DFT results

Task: estimate the DFT (PBEsol) result for In2CS (space group P3m1) (+2% biaxial strain in the (0001) plane, other dimensions held) (remark: without LO-TO splitting).
Answer: highest zone-center phonon 518 cm-1

Q: What does DFT (PBEsol) give for cubic Ca₃Pb (space group Pm3̄m, no. 221) (-0.8% strain applied along the [001] axis)?
A: The computed band gap is 0.00 eV.

Task: estimate the DFT (PBE) result for trigonal HfVC (space group P3m1, no. 156).
Answer: density 9.799 g/cm³, mean distance to the nearest neighbour 2.132 Å, lattice constant a 3.101 Å, lattice constant c 4.913 Å and mean distance from the Hf site to its 3 nearest neighbours 2.264 Å

Q: What does DFT (PBE) give for orthorhombic Ba₃HfZr₂O₉ (space group Cmmm, no. 65) ((001) biaxial strain, ε = +3%)?
A: The electron effective mass is 0.49 m_e.

Q: What does DFT (PBEsol) give for hexagonal CoAg (space group P6̄m2, no. 187)?
A: The formation energy is 0.46 eV/atom.

In experiments on unstrained SiC (2H, P63mc), the band gap is 3.2 eV.
Q: What does HSE06@PBE give for 2H-SiC (space group P6₃mc, no. 186) (strained +2.25% in shear between [11̄00] and [0001])?
A: The computed band gap is 3.15 eV.

Task: estimate the SevenNet-0 (machine-learned potential) result for tetragonal LiBeAs (space group P4/nmm, no. 129) ((110) biaxial strain, ε = +2.25%).
Answer: lowest optical phonon at the zone centre (negative if imaginary) 70.98 cm⁻¹

Q: What does DFT (PBEsol) give for orthorhombic InAl₂As₂Sb (space group Imm2, no. 44)?
A: The electron effective mass is 0.06 m_e.

Q: What does PBE+D3(BJ) give for TaSe2 (space group P63/mmc)?
A: The resistivity times mean free path, ρλ (along c) is 35.85 10⁻¹⁶ Ω m².

Task: estimate the DFT (PBE) result for cubic MgAg₂Cd (space group Fm3̄m, no. 225).
Answer: density of states within about 0.2 eV of the Fermi level 0.271 states/eV per atom, mean Fermi velocity 13.65 10⁵ m/s, shear modulus (Hill average) 20.84 GPa, Young's modulus (Hill average) 56.93 GPa, elastic constant C11 77.34 GPa and elastic constant C12 67.60 GPa

Q: What does AM05 give for orthorhombic TaMo₃S₆Se₂ (space group Imm2, no. 44) (-2% strain applied along the [100] axis) (remark: doubtful)?
A: The density of states within about 0.4 eV of the Fermi level is 0.241 states/eV per atom.

Task: estimate the DFT (PBE) result for Nb5Ga13 (space group Cmmm) (-1% uniaxial strain along [001]).
Answer: longest distance from Ga to its first shell of neighbours 3.210 Å and mean transverse strain 0.345 %